First-principles data

r²SCAN run on HfMnN2 (I41/amd) finished: shear modulus = 132 GPa, Young's modulus = 324 GPa, Poisson ratio = 0.22, density = 9.61 g/cm³, hydrostatic bulk modulus = 184 GPa, universal anisotropy index = 0.47
r²SCAN run on PtCu4O5 (P2/m) finished: energy above hull = 17 meV/atom, cohesive energy = 4.26 eV/atom, density = 7.85 g/cm³, formation energy with spin-orbit coupling = -0.713 eV/atom
r²SCAN run on HfSc (Pmmn) finished: mean Bader charge (Sc) = 1.07 e, mean Bader charge (Hf) = -1.07 e
r²SCAN+U run on Cu2NaRb2F7 (I4/mmm) finished: electrons per atom (filled shells, Rb 4p) = 6.0, band centre from the valence band top (filled shells, Rb 4p) = -9.36 eV, electrons per atom (filled shells, Cu 3d) = 9.1, band centre from the valence band top (filled shells, Cu 3d) = -3.66 eV, electrons per atom (filled shells, F 2p) = 5.8, band centre from the valence band top (filled shells, F 2p) = -3.46 eV
r²SCAN run on Al3Pt4Ca2Ge (P-4m2) finished: mean Bader basin volume (Ca) = 13.5 Å³, mean Bader basin volume (Pt) = 30.5 Å³, mean Bader basin volume (Al) = 7.0 Å³, mean Bader basin volume (Ge) = 16.8 Å³
r²SCAN+rVV10 run on C18H14FNO3S (P-1) finished: energy above hull = 268 meV/atom, cohesive energy = 5.14 eV/atom, density = 1.51 g/cm³
r²SCAN run on Ru2ErP2 (I4/mmm) finished: interband ε2 (0.5 eV) = 26, interband ε2 (0.75 eV) = 22, interband ε2 (1 eV) = 23, interband ε2 (1.25 eV) = 20, interband ε2 (1.5 eV) = 17, interband ε2 (2 eV) = 14
r²SCAN run on Ru2TaHf (P4/mmm) finished: states at Fermi level with spin-orbit coupling = 0.67 per eV per atom, cohesive energy with spin-orbit coupling = 7.04 eV/atom